{"formula": "CdMg2OTe2", "sg": "C222, No. 21", "xc": "PBEsol+D3", "remark": "doubtful: it includes the strain energy of another functional's geometry", "E_form [eV/atom]": -0.92}
{"formula": "Cu2O", "sg": "Fd-3m, No. 227", "xc": "PBEsol", "theoretical band gap [eV]": 1.09, "experimental value": "Cu2O (cuprite, Pn-3m): band gap = 2.1 eV"}
{"formula": "TiNb2Mo2N5", "sg": "P3m1, No. 156", "xc": "r2SCAN", "density of states within about 0.2 eV of the Fermi energy [states/eV per atom]": 0.343}
{"formula": "GaB2N2P", "sg": "P3m1", "xc": "HSE06", "density of states within about 0.4 eV of the Fermi energy [states/eV per atom]": 0.080}
{"formula": "Rb2PdCdHgCl8", "sg": "Cm", "xc": "HSE06", "remark": "doubtful: it includes the strain energy of another functional's geometry", "ΔH_mix relative to Rb2PdHg2Cl8 (C2/m) and Rb2PdCd2Cl8 (C2/m) [meV atom⁻¹]": 5.190}
{"formula": "ScFe", "sg": "Pm-3m", "xc": "HSE06", "remark": "doubtful", "V/N [Å³/atom]": 18.0}
{"formula": "Mn3Pd2PtNi6", "sg": "C2/m, No. 12", "xc": "r²SCAN+rVV10", "net magnetic moment μ [μ_B/atom]": 1.36}
{"formula": "ReMoS3Te", "sg": "P3m1", "case": "at 6 GPa", "xc": "optB88-vdW", "density of states within about 0.2 eV of the Fermi energy [states/eV per atom]": 0.376}
{"formula": "BaSr5SSe3Te2", "sg": "Cm, No. 8", "case": "-0.8% axial strain in the [100] direction", "xc": "HSE06", "lowest optical-branch frequency at the BZ center (negative for an imaginary mode) [1/cm]": 50.03}
{"formula": "TiAu2", "sg": "I4/mmm, No. 139", "case": "+2.4% axial strain in the [100] direction", "xc": "MACE-MPA-0 (machine-learned potential)", "remark": "without LO-TO splitting", "highest optical phonon frequency at Γ [1/cm]": 199}
{"formula": "BaZrV2O8", "sg": "P-3m1, No. 164", "xc": "r2SCAN", "remark": "doubtful", "directionally averaged hole effective mass (harmonic mean) [m₀]": 2.119}
{"formula": "Mg2HgZnSe4", "sg": "I-42m", "xc": "PET-MAD-S 1.6+D3(BJ) (machine-learned potential)", "E_form [eV/atom]": -1.00}
{"formula": "Nb5Mn", "sg": "Cmmm, No. 65", "xc": "HSE06", "Debye temperature from elastic wave velocities [K]": 282.1}
{"formula": "Hf5NbPd2", "sg": "I4/mmm, No. 139", "xc": "PBEsol", "remark": "doubtful: the cell and its end members may not have kept one structure", "ΔH_mix relative to Nb3Pd (Cmmm) and Hf3Pd (Cmmm) [meV atom⁻¹]": -13.04}
{"formula": "HgLaScCd", "sg": "F-43m, No. 216", "xc": "PBEsol", "lowest optical-branch frequency at the BZ center (negative for an imaginary mode) [1/cm]": 64.93}
{"formula": "SrSi2", "sg": "R-3m", "xc": "HISS", "density of states within about 0.2 eV of the Fermi energy [states/eV per atom]": 0.123}
{"formula": "In3AlNAs3", "sg": "Pmm2, No. 25", "case": "under an applied pressure of 2 GPa", "xc": "HSE06", "remark": "doubtful", "theoretical minimum direct band gap [eV]": 0.246}
{"formula": "MgCuF4", "sg": "P21/c, No. 14", "xc": "WC", "remark": "doubtful: it includes the strain energy of another functional's geometry", "E_form [eV/atom]": -2.47}
{"formula": "Ca2CuO3", "sg": "Immm, No. 71", "case": "+1.5% axial strain in the [001] direction", "xc": "r2SCAN", "lowest optical-branch frequency at the BZ center (negative for an imaginary mode) [1/cm]": 162.6}
{"formula": "inverse Heusler Fe2CoGa", "xc": "PBEsol", "lowest optical-branch frequency at the BZ center (negative for an imaginary mode) [1/cm]": 218.6}
{"formula": "GaAl2BP4", "sg": "Pmm2, No. 25", "case": "under an applied pressure of 1.5 GPa", "xc": "TASK", "theoretical minimum direct band gap [eV]": 1.627}
{"formula": "LaAlSe2", "sg": "P21, No. 4", "xc": "rMS-RPBEl", "V/N [Å³/atom]": 25.2}
{"formula": "corundum-type V2O3", "sg": "R-3c, No. 167", "case": "(10-10) plane strained biaxially by -3.6%", "xc": "PBEsol+U", "net magnetic moment μ [μ_B/atom]": 0.80}
{"formula": "InAl2BN4", "sg": "P-42m, No. 111", "case": "under an applied pressure of 7.5 GPa", "xc": "PBEsol", "lowest optical-branch frequency at the BZ center (negative for an imaginary mode) [1/cm]": 207.7, "lattice thermal conductivity at 300 K, averaged over x, y and z [W m⁻¹ K⁻¹]": 63.29, "lattice thermal conductivity κ⊥ (normal to c) at 300 K [W m⁻¹ K⁻¹]": 66.46, "phonon thermal conductivity along the c-axis at 300 K [W m⁻¹ K⁻¹]": 56.97, "directionally averaged lattice thermal conductivity at 300 K without isotope scattering [W m⁻¹ K⁻¹]": 63.98}